Crystal, Space group, Theory, Free-carrier plasma frequency ω_p [eV]
Sc6SeTe2, C2/m, "r2SCAN, from the optical spectrum", 2.16